DFT results

Formula; Space group; System; Method; Remark; Result
V4ZnAlC2; P-6m2; (11-20) surface, 7.2 Å film; BEEF-vdW; -; electronic density of states near the Fermi level (within about 0.2 eV) 0.856 states/eV per atom
titanium niobium carbide Ti2NbC; -; film, in (100) orientation,, around 10 Å in thickness, indices relative to the ordered structure's axes, outermost Ti exchanged for Cr; r2SCAN; doubtful; work function Φ 4.23 eV
Ti-Zn compound TiZn3; P6_3/mmc; (0001)-oriented surface, 6.4 Å thick film; r2SCAN; -; surface energy per unit area 1.58 J/m²
Zr-V-Ir compound Zr2V3Ir; P6_3/mmc; (10-10)-oriented surface, 13.3 Å thick film; HSE06; doubtful: it includes the strain energy of another functional's geometry; surface energy per unit area 2.49 J/m²